First-principles data

The (100) surface plane of CuAg4 in No. 129 (film 11.4 angstroms in thickness) was studied in GGA-PBEsol, where its surface energy γ equals 1.3 J/m^2. Within HSE, Pt7Co2 in No. 69 is found to have a calculated Eg of 0.0 eV. A neutral Mg-on-Se antisite (6-fold site) in Ba3MgY3Se8 in R-3m (30-atom cell) was studied in r²SCAN, where its average DOS within approximately ±0.4 eV of the Fermi level equals 0.314 states/eV per atom. MoTi2C3 in No. 62 was studied in HSE, where its average DOS within approximately ±0.4 eV of the Fermi level equals 0.263 states/eV per atom. Fe on the vanadium site in VLi3OF5 in No. 1 (1 of 4 replaced) was studied in DD-RSH-CAM, where its calculated ε(lowest unoccupied) − ε(highest occupied) equals 7.572 eV, its total spin magnetic moment of the cell equals 7 Bohr magnetons and its largest local magnetic moment (spin contribution) equals 4.138 Bohr magnetons. Within MACE-MPA-0 (machine-learned potential), the (010) surface of NiCu2Sn4 in C2/m (6.2 Å film) is found to have a surface energy γ of 0.7 J/m^2. Nb substituting for Zr (3-fold site) in ZrMoCN in P3 (1 in 9) was studied in TM, where its average DOS within approximately ±0.4 eV of the Fermi level equals 0.425 states/eV per atom. Within PET-MAD-S 1.6 (machine-learned potential), Ca on the Cu site (site 2 of 2) in kesterite ZnCu2GeTe4 (1 of 8 replaced) is found to have a substitution energy of -2.0 eV. Within mBEEF, Cr4CP3 in C2 (remark: doubtful: it includes the strain energy of another functional's geometry) is found to have a mixing enthalpy with respect to Cmcm CrP and Cmcm CrC of 100.3 meV/atom. In experiments on undoped MgSiO3 (enstatite, Pbca), the band gap is 8.8 eV (300 K, normal-incidence specular reflectance). C on the Si site in high-pressure clinoenstatite (MgSiO3) (doped with 12.5% carbon) was studied in HSE, where its calculated largest gap near EF equals 6.714 eV and its calculated ε(lowest unoccupied) − ε(highest occupied) equals 6.714 eV. The (110) surface plane of GaAgSc2 in No. 123 (film 4.7 angstroms in thickness) was studied in SOGGA, where its calculated Eg equals 0.0 eV. Rh2Ru in No. 164 was studied in r²SCAN, where its average DOS within approximately ±0.4 eV of the Fermi level equals 1.086 states/eV per atom. In on the Sr site (10-fold site) in palmierite-type V2Sr3O8 (1 of 6 replaced) was studied in r²SCAN (remark: doubtful: the moment doesn't fit the electron count, so bands are partly filled on this k-mesh), where its total spin magnetic moment of the cell equals 0.875 Bohr magnetons and its largest local magnetic moment (spin contribution) equals 0.238 Bohr magnetons. In7MgAu4 in No. 227 (dopants far apart) was studied in TM, where its average DOS within approximately ±0.4 eV of the Fermi level equals 0.326 states/eV per atom. The (010) surface plane of Ag2ThBa2Se5 in No. 12 (film 4.3 angstroms in thickness) was studied in HISS, where its calculated direct gap Eg,dir equals 3.072 eV. Within PET-MAD-S 1.6 (machine-learned potential), the (101) surface of Mg2La3In in P4/mmm (14.8 Å film) is found to have a surface energy γ of 0.9 J/m^2. A neutral vanadium-site vacancy in VTi2Zr2N5 in No. 166 (relative to the pure elements, supercell of 40 atoms) was studied in r²SCAN+D3(BJ) (remark: doubtful), where its E_form equals 2.0 eV. Ga on the Zn site (site 4 of 4) in ZnHgSe2 in No. 156 (1 of 12 replaced) was studied in GGA-PBEsol, where its substitution energy equals 0.9 eV. The (100) surface plane of AuCs3Ge4 in No. 59 (film 14.2 angstroms in thickness) was studied in HSE, where its calculated direct gap Eg,dir equals 0.927 eV. Within GW (G0W0@HSE06), Zn2AlGa3Se8 in R-3m is found to have a calculated Eg of 1.6 eV. The (110) surface of Y2CuGa in Fm-3m (12.3 Å film) was studied in optB88-vdW, where its work function Φ equals 3.7 eV. Within LDA, the (10-10) surface plane of Ni5Mo in No. 189 (film 3.8 angstroms in thickness) is found to have an average DOS within approximately ±0.2 eV of the Fermi level of 1.722 states/eV per atom. Within GFN1-xTB (tight binding), In3As2P in No. 36 is found to have an average volume per atom of 28 A^3/atom. Li5SbO5 in C2/m was studied in MACE-MPA-0 (machine-learned potential), where its formation enthalpy equals -2.0 eV per atom. Within HSE06+D3, InSbS2Se in No. 11 is found to have a calculated Eg of 2.0 eV. Within rVV10, a sheet of HfTiSSe3 in C2/m (1 layer) is found to have a work function Φ of 5.5 eV. Within HSE, the (110) surface of Ti2NbSb in P4/mmm (12.2 Å film) is found to have a work function Φ of 4.2 eV. Within HSE, As substituting for Se in rock-salt SnSe in Fm-3m (1 in 16) (remark: doubtful: it includes the strain energy of another functional's geometry) is found to have a substitution energy of 1.0 eV. Ge3Si5 in No. 115 was studied in DD-RSH-CAM, where its calculated largest gap near EF equals 0.953 eV and its calculated ε(lowest unoccupied) − ε(highest occupied) equals 0.953 eV. WSiGe in No. 38 was studied in GGA-PBEsol, where its formation enthalpy equals 0.0 eV per atom. A sheet of NbPtS2Se2 in Pm (1 layer) was studied in GGA-PBEsol (remark: doubtful: it includes the strain energy of another functional's geometry), where its formation enthalpy equals -0.6 eV per atom. The (010) surface of In3BAs2Sb2 in Cm (10.5 Å film) was studied in r²SCAN, where its calculated direct gap Eg,dir equals 0.884 eV.